DFT results

HSE06 run on Ge5Sb4I10 in P-3m1 finished: theoretical band gap = 0.26 eV
r2SCAN run on InAuLi2 in F-43m finished: theoretical band gap = 0.00 eV
r2SCAN run on Ga2Sc in Cmmm finished: theoretical band gap = 0.00 eV
r2SCAN run on Ba3LaSb3 in R3c finished: theoretical band gap = 0.98 eV
HSE06 run on brownmillerite-type Al2Ca2O5 finished: theoretical band gap = 5.31 eV
r²SCAN+D4 run on AuTe2Cl in Cmcm finished: theoretical band gap = 0.00 eV
HSE06 run on NbBO6Te in P3 finished: theoretical band gap = 4.43 eV
HSE06 run on Na3BO3 in P-62m finished: theoretical band gap = 5.06 eV
HSE06 run on tetragonal CsAuI3 in I4/mmm finished: theoretical band gap = 1.06 eV [experimental value: band gap 1.31 eV (mixed-valence double perovskite, direct)]
DD-r²SCANH with spin-orbit coupling run on Sr4OBr6 in P63mc finished: theoretical band gap = 7.09 eV
HSE06 run on AgSrPoF in P4/nmm finished: theoretical band gap = 1.36 eV
r2SCAN run on Tc2CaSrO6 in Pmn21 finished: theoretical band gap = 1.39 eV
r2SCAN run on high-temperature cubic RbClO4 finished: theoretical band gap = 6.13 eV
r2SCAN run on Ga5CoGd3 in P-62m finished: theoretical band gap = 0.00 eV
r2SCAN run on CaFe2O4-type Gd2BaO4 finished: theoretical band gap = 3.66 eV
r2SCAN run on AgMg5 in Amm2 finished: theoretical band gap = 0.00 eV
r²SCAN+rVV10 run on CdTl4Te3 in I4/mcm finished: theoretical band gap = 0.00 eV
r²SCAN+rVV10 run on Co3TlTeO8 in R-3m finished: theoretical band gap = 1.22 eV
HSE06 run on NaH2PO4 in Fdd2 finished: theoretical band gap = 7.67 eV
HSE06 run on K3BP2 in R-3m finished: theoretical band gap = 2.37 eV
HSE06 run on CuLuSrS3 in Cmcm finished: theoretical band gap = 2.24 eV
r2SCAN run on PdLi2 in P63/mmc finished: theoretical band gap = 0.00 eV
r2SCAN run on Li3AuS2 in P42/mcm finished: theoretical band gap = 2.28 eV
r2SCAN run on Rh3LuC in Pm-3m finished: theoretical band gap = 0.00 eV
r2SCAN run on CuCaO2 in Cmmm finished: theoretical band gap = 0.80 eV [experimental value: CuCaO2 (P4/mmm): band gap 1.5 eV]
r2SCAN run on TiZnCu2S4 in I-4 finished: theoretical band gap = 0.88 eV
GW (G0W0@r²SCAN) run on corundum-type Ta2Mg4O9, start: r²SCAN finished: theoretical band gap = 6.94 eV
HSE06 run on LiAlGeSe4 in I-4 finished: theoretical band gap = 2.75 eV
PBE run on GaPt4Mn3 in P4/mmm finished: theoretical band gap = 0.00 eV
r²SCAN+rVV10 run on FeCl4 in Cmmm finished: theoretical band gap = 0.27 eV
r²SCAN+rVV10 run on Nb4Pb3O13 in R3m finished: theoretical band gap = 3.19 eV [experimental value: Nb4Pb3O13 (phase not stated): band gap 2.95 eV]
r2SCAN run on Li3Cu5S5 in P3m1 finished: theoretical band gap = 0.00 eV